Relaxed structures from a DFT study of Er on Zn's site in MgZn7Se8 (F-43m)

They can include metastable forms and reference structures, such as a clean host or a free molecule. Learned potentials proposed many of the starting structures, and made any amorphous part.

A periodic cell (ErMg4Se32Zn27, charge +1), relaxed in r2SCAN:
64
Lattice="0 11.4043 0 -11.4043 0 0 0 0 11.4043" pbc="T T T"
Zn -2.844 2.838 -0.001
Zn -2.846 8.559 0.001
Se -4.267 1.405 1.405
Se -7.159 4.244 1.442
Se -1.404 4.266 1.4
Se -9.998 7.139 1.404
Se -4.244 7.163 1.448
Se -7.138 9.998 1.399
Se -1.455 9.951 1.447
Se -9.948 1.458 1.453
Zn -8.564 -0.001 2.837
Zn -5.737 2.784 2.785
Zn 0 2.843 2.843
Zn -8.623 5.665 2.783
Zn -2.792 5.725 2.781
Zn -5.681 8.615 2.786
Zn -0.011 8.559 2.84
Zn -2.847 11.395 2.842
Se -4.15 4.141 4.146
Se -7.265 7.253 4.146
Se -7.166 1.445 4.235
Se -9.955 4.236 4.24
Se -1.456 7.161 4.237
Se -4.242 9.948 4.24
Se -1.408 1.406 4.261
Se -10 9.997 4.258
Mg -5.699 0.003 5.696
Zn 0.001 0 5.699
Zn -8.613 2.784 5.674
Zn -2.787 2.781 5.733
Mg -11.403 5.704 5.694
Er -5.68 5.726 5.675
Zn -8.624 8.619 5.73
Zn -2.789 8.612 5.678
Se -9.993 1.408 7.138
Se -1.406 9.999 7.135
Se -4.243 1.449 7.162
Se -7.232 4.169 7.228
Se -1.447 4.245 7.156
Se -9.956 7.162 7.16
Se -7.159 9.956 7.155
Se -4.15 7.251 7.262
Zn -2.847 -0.001 8.557
Zn -5.676 2.791 8.613
Zn -0.006 2.842 8.557
Zn -8.616 5.724 8.606
Zn -2.787 5.664 8.62
Zn -5.739 8.614 8.618
Zn 0 8.557 8.557
Zn -8.559 11.397 8.558
Se -1.459 1.455 9.942
Se -9.947 9.943 9.942
Se -7.139 1.411 9.989
Se -4.24 4.237 9.956
Se -9.994 4.263 9.988
Se -1.408 7.139 9.993
Se -7.168 7.159 9.95
Se -4.266 9.995 9.991
Mg -11.4 0.003 11.396
Zn -5.702 0 11.399
Zn -8.561 2.843 11.403
Zn -11.403 5.702 11.399
Mg -5.7 5.704 11.397
Zn -8.561 8.557 11.4

A periodic cell (ErMg4Se32Zn27, charge -1), relaxed in r2SCAN with forces of up to 0.22 eV/Å left:
64
Lattice="0 11.4043 0 -11.4043 0 0 0 0 11.4043" pbc="T T T"
Zn -11.388 5.782 0.043
Zn -8.682 8.529 0.041
Se -4.226 1.35 1.343
Se -10.001 1.439 1.441
Se -7.141 4.161 1.375
Se -1.452 4.283 1.353
Se -1.469 9.916 1.426
Se -7.172 9.989 1.38
Se -9.947 7.07 1.464
Se -4.266 7.171 1.456
Zn -5.707 2.725 2.734
Zn -0.112 2.816 2.801
Zn -2.805 5.715 2.799
Zn -11.374 8.494 2.766
Zn -5.686 8.658 2.791
Zn -8.611 11.369 2.832
Zn -2.842 11.366 2.822
Zn -7.91 5.055 3.515
Se -4.141 4.11 4.129
Se -7.145 1.374 4.172
Se -10.185 4.237 4.161
Se -1.484 7.189 4.226
Se -7.23 7.405 4.191
Se -4.243 9.973 4.244
Se -1.453 1.367 4.263
Se -10.061 9.998 4.264
Zn -8.083 3.378 5.245
Er -5.894 5.568 5.605
Zn -11.369 0.067 5.746
Zn -2.793 2.792 5.722
Mg -0.046 5.707 5.688
Zn -2.83 8.595 5.683
Zn -8.645 8.66 5.732
Mg -5.731 11.394 5.714
Se -9.911 1.508 7.032
Se -1.417 10.003 7.112
Se -4.269 1.464 7.171
Se -1.49 4.252 7.174
Se -9.967 7.156 7.16
Se -4.235 7.208 7.18
Se -7.2 9.975 7.192
Se -7.223 4.17 7.47
Zn -8.656 0.063 8.513
Zn -11.372 2.799 8.477
Zn -0.034 8.562 8.546
Zn -2.868 11.384 8.535
Zn -2.862 5.7 8.579
Zn -5.753 8.576 8.578
Zn -5.676 2.749 8.71
Zn -8.665 5.741 8.689
Se -1.47 1.453 9.893
Se -9.978 9.95 9.916
Se -7.18 1.363 10.02
Se -10.076 4.261 10.008
Se -4.247 4.251 9.973
Se -1.443 7.138 9.97
Se -7.204 7.203 9.976
Se -4.294 9.976 9.962
Zn -8.62 2.828 11.38
Zn -2.838 2.84 11.367
Mg -5.741 5.718 11.402
Zn -2.876 8.549 11.377
Zn -5.734 11.367 11.393
Mg -0.039 11.392 11.368

A periodic cell (ErMg4Se32Zn27, charge +1), relaxed in r2SCAN:
64
Lattice="0 11.4043 0 -11.4043 0 0 0 0 11.4043" pbc="T T T"
Se -9.82 1.338 1.347
Se -1.572 4.419 1.282
Se -4.286 1.426 1.425
Se -9.976 7.14 1.421
Se -4.265 7.188 1.444
Se -7.11 9.962 1.414
Se -7.157 4.248 1.454
Se -1.456 9.947 1.455
Er -0.017 2.875 2.823
Zn -8.493 5.767 2.822
Zn -2.915 11.341 2.827
Zn -5.707 2.851 2.852
Zn -2.925 5.769 2.879
Zn -5.702 8.556 2.85
Zn -0.006 8.553 2.852
Zn -8.493 11.33 2.889
Se -7.16 1.459 4.243
Se -1.461 7.162 4.241
Se -4.284 4.279 4.276
Se -7.108 7.149 4.282
Se -4.261 9.925 4.258
Se -9.976 9.965 4.282
Se -1.54 1.311 4.391
Se -9.823 4.351 4.362
Mg -5.7 0.002 5.701
Zn -5.701 5.708 5.708
Zn -2.856 8.545 5.709
Zn -8.54 8.554 5.715
Zn -8.494 2.812 5.776
Zn -2.913 2.877 5.764
Mg -0.017 5.759 5.754
Zn -11.378 11.34 5.766
Se -9.976 1.419 7.142
Se -7.11 4.287 7.143
Se -4.276 7.13 7.128
Se -1.437 9.961 7.145
Se -4.261 1.446 7.18
Se -1.455 4.247 7.16
Se -9.927 7.177 7.176
Se -7.149 9.95 7.156
Zn -5.702 2.853 8.55
Zn -2.854 5.706 8.548
Zn -11.396 8.556 8.549
Zn -0.005 2.851 8.553
Zn -8.545 5.711 8.556
Zn -5.703 8.554 8.552
Zn -8.54 11.391 8.553
Zn -2.855 11.4 8.559
Se -1.46 1.462 9.944
Se -4.266 4.259 9.92
Se -7.155 7.162 9.942
Se -1.435 7.157 9.95
Se -9.927 9.929 9.929
Se -7.107 1.42 9.956
Se -9.977 4.282 9.966
Se -4.276 9.98 9.975
Zn -2.928 2.823 11.337
Zn -8.491 2.881 11.336
Zn -11.38 5.774 11.333
Mg -0.016 11.35 11.345
Mg -5.703 5.71 11.399
Zn -8.544 8.548 11.395
Zn -2.855 8.562 11.399
Zn -5.702 11.399 11.398

A periodic cell (ErMg4Se32Zn27, charge -1), relaxed in r2SCAN with forces of up to 0.16 eV/Å left:
64
Lattice="0 11.4043 0 -11.4043 0 0 0 0 11.4043" pbc="T T T"
Mg -0.105 0.02 0.025
Zn -2.283 2.299 0.526
Se -9.752 1.325 1.34
Se -1.548 4.559 1.318
Se -4.482 1.41 1.379
Se -7.186 4.265 1.442
Se -9.98 7.135 1.423
Se -4.349 7.174 1.442
Se -1.452 9.806 1.411
Se -7.143 9.91 1.421
Zn -2.249 0.567 2.254
Er -0.181 2.735 2.715
Zn -5.765 2.825 2.834
Zn -8.524 5.746 2.834
Zn -2.969 5.808 2.885
Zn -0.032 8.505 2.876
Zn -5.671 8.606 2.927
Zn -8.486 11.316 2.887
Se -4.164 10.003 4.144
Se -7.185 1.439 4.274
Se -9.878 4.292 4.299
Se -4.321 4.27 4.267
Se -7.135 7.148 4.289
Se -1.501 7.154 4.282
Se -10.003 9.961 4.285
Se -1.525 1.321 4.556
Mg -5.664 11.321 5.632
Zn -5.735 5.707 5.715
Mg -0.019 5.715 5.719
Zn -8.573 8.537 5.723
Zn -2.967 8.591 5.661
Zn -8.536 2.82 5.751
Zn -2.963 2.879 5.799
Zn -11.387 11.315 5.822
Se -9.979 1.419 7.146
Se -7.14 4.281 7.14
Se -4.307 7.119 7.125
Se -7.179 9.944 7.145
Se -1.48 9.921 7.144
Se -4.344 1.435 7.165
Se -1.492 4.272 7.153
Se -9.977 7.172 7.174
Zn -0.033 2.865 8.514
Zn -8.572 5.711 8.531
Zn -5.74 8.532 8.536
Zn -2.922 11.377 8.508
Zn -5.674 2.908 8.596
Zn -2.956 5.649 8.589
Zn -0.032 8.571 8.569
Zn -8.576 11.379 8.562
Se -1.457 1.405 9.804
Se -7.142 1.422 9.913
Se -7.183 7.141 9.937
Se -1.475 7.145 9.918
Se -4.184 4.149 9.995
Se -10.003 4.285 9.959
Se -9.978 9.947 9.952
Se -4.325 9.966 9.962
Zn -8.492 2.878 11.323
Mg -5.672 5.633 11.327
Zn -11.391 5.812 11.315
Zn -8.58 8.548 11.381
Zn -2.92 8.507 11.379
Zn -5.795 11.375 11.378

A periodic cell (ErMg8Se64Zn55, charge +1), relaxed in r2SCAN with forces of up to 0.14 eV/Å left:
128
Lattice="-11.4043 0 11.4043 0 11.4043 11.4043 -11.4043 11.4043 0" pbc="T T T"
Zn -2.841 2.839 0.013
Mg -5.702 5.699 0.015
Zn -8.564 8.562 0.012
Zn -2.844 0.01 2.844
Zn -0.013 2.84 2.842
Zn -11.396 8.56 2.845
Zn -8.565 11.393 2.843
Zn -5.703 2.855 2.856
Zn -8.551 5.703 2.855
Zn -2.857 5.702 2.857
Zn -5.705 8.549 2.856
Se -4.278 4.274 4.278
Se -7.129 7.125 4.278
Se -9.977 9.973 4.278
Se -12.833 12.829 4.279
Mg -5.704 0.011 5.704
Zn -8.551 2.854 5.704
Zn -2.857 2.854 5.703
Mg -11.39 5.698 5.704
Zn -5.704 5.702 5.703
Mg -0.015 5.699 5.703
Zn -8.551 8.55 5.703
Zn -2.856 8.549 5.704
Zn -14.185 8.624 5.672
Zn -11.405 11.403 5.69
Mg -5.703 11.387 5.703
Zn -8.627 14.182 5.671
Se -7.129 4.274 7.129
Se -4.278 7.125 7.129
Se -12.811 9.996 7.141
Se -10 12.807 7.139
Se -9.944 7.158 7.161
Se -7.161 9.94 7.161
Se -15.65 12.864 7.161
Se -12.868 15.646 7.161
Zn -8.565 0.011 8.564
Zn -11.395 2.84 8.565
Zn -5.705 2.854 8.55
Zn -14.185 5.674 8.624
Zn -8.551 5.702 8.551
Zn -2.856 5.703 8.55
Zn -11.391 8.55 8.553
Zn -5.703 8.549 8.551
Zn -17.138 8.624 8.624
Zn -0.013 8.562 8.563
Zn -14.259 11.42 8.554
Zn -8.55 11.391 8.551
Zn -2.843 11.394 8.564
Zn -5.672 14.183 8.627
Zn -11.42 14.258 8.551
Zn -8.627 17.14 8.627
Se -7.161 7.158 9.945
Se -9.945 9.946 9.945
Se -12.861 12.861 9.948
Se -15.649 15.646 9.942
Se -9.977 4.274 9.977
Se -12.81 7.136 10.002
Se -15.671 9.996 10
Se -4.278 9.974 9.977
Se -18.533 12.83 9.977
Se -7.139 12.808 10
Se -10 15.668 9.999
Se -12.833 18.529 9.977
Zn -8.565 2.84 11.394
Zn -11.406 5.685 11.407
Mg -5.703 5.698 11.39
Zn -14.26 8.551 11.421
Zn -8.553 8.551 11.39
Zn -2.845 8.561 11.395
Zn -17.124 11.402 11.405
Mg -11.404 11.401 11.405
Zn -5.689 11.404 11.405
Zn -14.259 14.256 11.39
Zn -8.552 14.259 11.419
Zn -11.405 17.12 11.404
Mg -11.406 22.801 11.407
Se -12.835 4.273 12.835
Se -10 7.137 12.811
Se -18.534 9.973 12.835
Se -7.14 9.997 12.811
Se -15.672 12.806 12.809
Se -4.278 12.83 12.834
Se -12.811 15.668 12.809
Se -9.977 18.529 12.834
Se -15.65 7.158 12.867
Se -12.865 9.945 12.864
Se -21.353 12.859 12.863
Se -9.948 12.862 12.861
Se -18.569 15.644 12.854
Se -7.162 15.647 12.868
Se -15.649 18.564 12.853
Se -12.867 21.345 12.867
Zn -8.624 5.674 14.186
Zn -5.673 8.624 14.186
Zn -17.138 14.183 14.183
Zn -14.184 17.14 14.182
Zn -11.422 8.551 14.258
Zn -14.26 11.39 14.258
Zn -8.554 11.421 14.258
Zn -11.391 14.257 14.258
Se -15.649 9.94 15.649
Se -18.565 12.851 15.648
Se -21.36 15.644 15.646
Se -15.55 15.551 15.55
Se -9.943 15.646 15.649
Se -12.853 18.562 15.649
Se -18.652 18.651 15.563
Se -15.646 21.358 15.647
Se -12.867 7.158 15.651
Se -10 9.997 15.67
Se -12.809 12.806 15.671
Se -7.161 12.864 15.65
Zn -8.624 8.624 17.137
Zn -11.406 11.403 17.123
Zn -14.183 14.183 17.137
Er -17.098 17.099 17.102
Se -12.835 9.973 18.534
Se -9.978 12.83 18.533
Se -15.648 12.852 18.566
Se -12.854 15.644 18.569
Se -21.361 18.565 18.566
Se -18.569 21.359 18.569
Se -18.664 15.552 18.663
Se -15.56 18.654 18.653
Se -12.862 12.858 21.353
Se -15.645 15.644 21.361
Se -18.566 18.564 21.362
Se -21.351 21.346 21.351

A periodic cell (ErMg4Se32Zn27, charge +1), relaxed in HSE06:
64
Lattice="0 11.4043 0 -11.4043 0 0 0 0 11.4043" pbc="T T T"
Zn -2.844 2.838 -0.001
Zn -2.846 8.559 0.001
Se -4.267 1.405 1.405
Se -7.159 4.244 1.442
Se -1.404 4.266 1.4
Se -9.998 7.139 1.404
Se -4.244 7.163 1.448
Se -7.138 9.998 1.399
Se -1.455 9.951 1.447
Se -9.948 1.458 1.453
Zn -8.564 -0.001 2.837
Zn -5.737 2.784 2.785
Zn 0 2.843 2.843
Zn -8.623 5.665 2.783
Zn -2.792 5.725 2.781
Zn -5.681 8.615 2.786
Zn -0.011 8.559 2.84
Zn -2.847 11.395 2.842
Se -4.15 4.141 4.146
Se -7.265 7.253 4.146
Se -7.166 1.445 4.235
Se -9.955 4.236 4.24
Se -1.456 7.161 4.237
Se -4.242 9.948 4.24
Se -1.408 1.406 4.261
Se -10 9.997 4.258
Mg -5.699 0.003 5.696
Zn 0.001 0 5.699
Zn -8.613 2.784 5.674
Zn -2.787 2.781 5.733
Mg -11.403 5.704 5.694
Er -5.68 5.726 5.675
Zn -8.624 8.619 5.73
Zn -2.789 8.612 5.678
Se -9.993 1.408 7.138
Se -1.406 9.999 7.135
Se -4.243 1.449 7.162
Se -7.232 4.169 7.228
Se -1.447 4.245 7.156
Se -9.956 7.162 7.16
Se -7.159 9.956 7.155
Se -4.15 7.251 7.262
Zn -2.847 -0.001 8.557
Zn -5.676 2.791 8.613
Zn -0.006 2.842 8.557
Zn -8.616 5.724 8.606
Zn -2.787 5.664 8.62
Zn -5.739 8.614 8.618
Zn 0 8.557 8.557
Zn -8.559 11.397 8.558
Se -1.459 1.455 9.942
Se -9.947 9.943 9.942
Se -7.139 1.411 9.989
Se -4.24 4.237 9.956
Se -9.994 4.263 9.988
Se -1.408 7.139 9.993
Se -7.168 7.159 9.95
Se -4.266 9.995 9.991
Mg -11.4 0.003 11.396
Zn -5.702 0 11.399
Zn -8.561 2.843 11.403
Zn -11.403 5.702 11.399
Mg -5.7 5.704 11.397
Zn -8.561 8.557 11.4

A periodic cell (ErMg4Se32Zn27, net moment 1 μB), relaxed in HSE06 with forces of up to 0.13 eV/Å left:
64
Lattice="0 11.4043 0 -11.4043 0 0 0 0 11.4043" pbc="T T T"
Zn -2.845 2.839 0.001
Zn -2.843 8.562 -0.001
Se -4.266 1.401 1.403
Se -9.949 1.456 1.448
Se -7.16 4.244 1.446
Se -1.401 4.259 1.398
Se -10.003 7.137 1.403
Se -4.247 7.159 1.447
Se -7.145 10.001 1.396
Se -1.454 9.951 1.449
Zn -5.733 2.785 2.779
Zn -0.003 2.841 2.843
Zn -8.621 5.67 2.778
Zn -2.783 5.719 2.776
Zn -5.686 8.623 2.778
Zn -0.007 8.561 2.838
Zn -8.564 11.4 2.84
Zn -2.844 11.398 2.84
Se -4.152 4.146 4.148
Se -7.259 7.253 4.147
Se -7.159 1.447 4.239
Se -9.955 4.244 4.24
Se -1.453 7.157 4.241
Se -4.246 9.95 4.242
Se -1.407 1.402 4.262
Se -10.003 9.998 4.261
Zn -11.403 0.001 5.702
Zn -8.613 2.788 5.677
Zn -2.782 2.784 5.728
Er -5.7 5.705 5.692
Mg -0.003 5.699 5.699
Zn -8.621 8.623 5.727
Zn -2.782 8.621 5.682
Mg -5.705 11.402 5.7
Se -9.994 1.409 7.135
Se -1.401 10.002 7.139
Se -4.244 1.448 7.154
Se -7.239 4.163 7.235
Se -1.45 4.244 7.155
Se -9.957 7.16 7.152
Se -7.16 9.953 7.154
Se -4.152 7.25 7.254
Zn -8.556 -0.001 8.552
Zn -5.68 2.79 8.611
Zn 0.001 2.846 8.553
Zn -8.615 5.722 8.607
Zn -2.781 5.67 8.617
Zn -5.734 8.62 8.615
Zn -0.003 8.557 8.558
Zn -2.847 11.4 8.558
Se -1.454 1.455 9.944
Se -9.948 9.95 9.944
Se -7.139 1.409 9.989
Se -4.243 4.244 9.954
Se -9.994 4.265 9.989
Se -1.406 7.138 9.998
Se -7.16 7.159 9.951
Se -4.268 9.998 9.997
Zn -5.707 0.001 11.399
Mg 0.001 -0.001 11.399
Zn -8.557 2.847 11.398
Zn -11.402 5.697 11.398
Mg -5.705 5.699 11.402
Zn -8.563 8.556 11.403

A periodic cell (ErMg4Se32Zn27, charge -1), relaxed in HSE06:
64
Lattice="0 11.4043 0 -11.4043 0 0 0 0 11.4043" pbc="T T T"
Zn -8.685 8.527 0.046
Zn -11.386 5.781 0.057
Se -4.23 1.353 1.346
Se -10.003 1.429 1.441
Se -7.138 4.17 1.373
Se -1.45 4.278 1.357
Se -1.464 9.923 1.433
Se -7.181 9.995 1.373
Se -9.926 7.051 1.486
Se -4.27 7.167 1.458
Zn -5.711 2.726 2.736
Zn -0.111 2.809 2.804
Zn -2.802 5.709 2.798
Zn -11.373 8.486 2.769
Zn -5.692 8.668 2.781
Zn -8.612 11.366 2.841
Zn -2.844 11.368 2.832
Zn -7.937 5.074 3.5
Se -4.141 4.111 4.122
Se -7.142 1.367 4.177
Se -10.19 4.237 4.17
Se -1.488 7.184 4.229
Se -7.247 7.421 4.168
Se -4.248 9.973 4.25
Se -1.445 1.361 4.271
Se -10.072 9.998 4.261
Zn -8.084 3.372 5.254
Er -5.906 5.553 5.597
Zn -2.794 2.791 5.715
Mg -0.049 5.712 5.688
Zn -2.836 8.592 5.69
Zn -8.651 8.667 5.732
Mg -5.732 11.393 5.712
Zn -11.354 0.075 5.757
Se -9.884 1.539 7.007
Se -1.417 10.005 7.113
Se -4.269 1.455 7.166
Se -1.479 4.244 7.166
Se -9.971 7.155 7.154
Se -4.244 7.194 7.174
Se -7.198 9.98 7.187
Se -7.228 4.168 7.48
Zn -8.664 0.069 8.495
Zn -11.357 2.794 8.469
Zn -0.033 8.559 8.548
Zn -2.86 11.388 8.543
Zn -2.851 5.695 8.57
Zn -5.758 8.572 8.57
Zn -5.673 2.751 8.708
Zn -8.667 5.743 8.69
Se -1.456 1.457 9.898
Se -9.975 9.954 9.915
Se -7.187 1.366 10.011
Se -10.076 4.264 10.01
Se -4.247 4.262 9.975
Se -1.441 7.129 9.973
Se -7.201 7.2 9.982
Se -4.291 9.969 9.962
Zn -8.623 2.835 11.387
Zn -2.839 2.841 11.366
Mg -5.74 5.72 11.401
Zn -2.867 8.546 11.388
Zn -5.733 11.37 11.387
Mg -0.036 11.388 11.367

A periodic cell (ErMg4Se32Zn27, charge +1), relaxed in DD-RSH-CAM:
64
Lattice="0 11.4043 0 -11.4043 0 0 0 0 11.4043" pbc="T T T"
Zn -2.844 2.837 0.002
Zn -2.845 8.56 -0.001
Se -4.268 1.404 1.405
Se -9.955 1.451 1.445
Se -7.152 4.252 1.435
Se -1.404 4.266 1.4
Se -9.999 7.137 1.404
Se -4.251 7.157 1.441
Se -7.138 9.998 1.4
Se -1.447 9.959 1.439
Zn -5.735 2.785 2.784
Zn -0.003 2.843 2.844
Zn -8.622 5.667 2.782
Zn -2.792 5.722 2.781
Zn -5.683 8.615 2.787
Zn -0.009 8.56 2.839
Zn -8.565 11.401 2.838
Zn -2.846 11.397 2.841
Se -4.152 4.141 4.147
Se -7.265 7.252 4.147
Se -7.158 1.438 4.243
Se -9.962 4.244 4.247
Se -1.448 7.154 4.244
Se -4.25 9.956 4.247
Se -1.408 1.404 4.263
Se -10.002 9.997 4.26
Mg -5.698 0.004 5.695
Zn 0 0 5.699
Zn -8.613 2.784 5.677
Zn -2.786 2.782 5.731
Mg -11.402 5.705 5.693
Er -5.68 5.725 5.675
Zn -8.623 8.62 5.728
Zn -2.789 8.612 5.68
Se -9.995 1.406 7.138
Se -1.439 4.253 7.148
Se -7.151 9.964 7.147
Se -1.406 9.998 7.135
Se -4.25 1.442 7.155
Se -7.232 4.169 7.228
Se -9.963 7.155 7.152
Se -4.152 7.25 7.262
Zn -5.678 2.791 8.613
Zn -0.004 2.843 8.556
Zn -8.616 5.721 8.606
Zn -2.785 5.666 8.619
Zn -5.737 8.615 8.617
Zn -0.003 8.557 8.557
Zn -8.558 11.399 8.557
Zn -2.847 11.401 8.557
Se -1.451 1.448 9.949
Se -9.954 9.951 9.949
Se -7.14 1.409 9.991
Se -4.247 4.244 9.963
Se -9.996 4.263 9.989
Se -1.408 7.137 9.995
Se -7.16 7.152 9.957
Se -4.268 9.995 9.992
Mg -11.399 0.004 11.395
Zn -5.702 0 11.399
Zn -8.56 2.844 11.401
Zn -11.403 5.702 11.399
Mg -5.699 5.705 11.396
Zn -8.562 8.556 11.402

A periodic cell (ErMg4Se32Zn27, charge -1), relaxed in DD-RSH-CAM:
64
Lattice="0 11.4043 0 -11.4043 0 0 0 0 11.4043" pbc="T T T"
Zn -11.377 5.779 0.068
Zn -8.684 8.52 0.052
Se -10.009 1.42 1.434
Se -4.234 1.36 1.354
Se -7.138 4.181 1.351
Se -1.453 4.277 1.356
Se -1.45 9.921 1.428
Se -7.183 9.993 1.37
Se -9.898 7.025 1.51
Se -4.277 7.159 1.455
Zn -5.726 2.74 2.749
Zn -0.113 2.804 2.799
Zn -2.8 5.71 2.799
Zn -11.365 8.475 2.771
Zn -5.692 8.67 2.781
Zn -8.616 11.361 2.842
Zn -2.844 11.364 2.83
Zn -7.974 5.092 3.471
Se -4.142 4.118 4.129
Se -7.142 1.349 4.186
Se -10.21 4.243 4.178
Se -1.484 7.18 4.237
Se -7.241 7.418 4.174
Se -1.448 1.358 4.27
Se -10.079 9.996 4.261
Se -4.254 9.977 4.258
Zn -8.113 3.352 5.265
Er -5.908 5.552 5.601
Zn -2.792 2.792 5.715
Mg -0.053 5.716 5.691
Zn -2.833 8.598 5.69
Zn -8.652 8.667 5.731
Mg -5.731 11.392 5.712
Zn -11.346 0.085 5.756
Se -9.86 1.561 6.984
Se -9.974 7.146 7.147
Se -1.409 10.011 7.114
Se -4.276 1.451 7.158
Se -1.474 4.253 7.16
Se -4.244 7.193 7.172
Se -7.191 9.986 7.181
Se -7.225 4.171 7.482
Zn -8.663 0.073 8.488
Zn -11.35 2.797 8.458
Zn -0.029 8.557 8.547
Zn -2.859 11.391 8.541
Zn -2.847 5.696 8.574
Zn -5.759 8.574 8.57
Zn -5.671 2.751 8.71
Zn -8.666 5.744 8.691
Se -1.443 1.452 9.896
Se -9.977 9.96 9.921
Se -7.189 1.363 10.011
Se -10.084 4.264 10.009
Se -4.252 4.27 9.98
Se -1.433 7.129 9.98
Se -7.195 7.197 9.987
Se -4.288 9.969 9.963
Zn -8.628 2.835 11.383
Zn -2.839 2.839 11.362
Mg -5.738 5.723 11.397
Zn -2.867 8.543 11.392
Zn -5.731 11.371 11.389
Mg -0.036 11.386 11.365

A periodic cell (ErMg4Se32Zn27, net moment 1 μB), relaxed in DD-RSH-CAM with forces of up to 0.23 eV/Å left:
64
Lattice="0 11.4043 0 -11.4043 0 0 0 0 11.4043" pbc="T T T"
Zn -2.844 8.56 0.003
Se -4.264 1.401 1.404
Se -9.955 1.45 1.443
Se -7.152 4.252 1.441
Se -1.4 4.255 1.397
Se -10.003 7.139 1.403
Se -4.255 7.151 1.445
Se -7.149 10.002 1.395
Se -1.447 9.958 1.442
Zn -5.733 2.787 2.78
Zn -0.001 2.843 2.844
Zn -8.618 5.671 2.779
Zn -2.782 5.717 2.774
Zn -5.688 8.624 2.777
Zn -0.01 8.559 2.839
Zn -8.563 11.403 2.84
Zn -2.845 11.394 2.841
Se -7.152 1.442 4.246
Se -4.155 4.152 4.151
Se -9.96 4.251 4.248
Se -1.452 7.149 4.249
Se -7.254 7.249 4.151
Se -1.407 1.401 4.26
Se -10.004 9.998 4.258
Se -4.254 9.952 4.251
Zn -11.403 0.001 5.703
Zn -8.61 2.79 5.676
Zn -2.782 2.786 5.728
Er -5.71 5.694 5.701
Mg -0.003 5.699 5.698
Zn -8.619 8.623 5.727
Zn -2.78 8.622 5.684
Mg -5.704 11.402 5.699
Se -9.993 1.41 7.136
Se -4.251 1.444 7.147
Se -1.445 4.252 7.147
Se -9.962 7.153 7.145
Se -7.152 9.958 7.146
Se -1.4 10.003 7.144
Se -7.238 4.164 7.234
Se -4.156 7.246 7.247
Zn -5.679 2.793 8.609
Zn -0.002 2.848 8.551
Zn -8.612 5.723 8.604
Zn -2.782 5.67 8.615
Zn -5.733 8.619 8.613
Zn 0 8.557 8.557
Zn -8.555 11.401 8.551
Zn -2.847 11.402 8.556
Se -1.449 1.449 9.949
Se -7.14 1.411 9.988
Se -9.992 4.264 9.987
Se -4.25 4.252 9.959
Se -1.406 7.14 9.999
Se -7.152 7.151 9.955
Se -9.954 9.955 9.95
Se -4.266 9.998 9.998
Mg -11.403 0 11.398
Zn -5.708 0.001 11.399
Zn -8.556 2.848 11.401
Zn -2.845 2.84 11.403
Zn -11.402 5.695 11.398
Mg -5.705 5.7 11.402
Zn -8.562 8.555 11.401
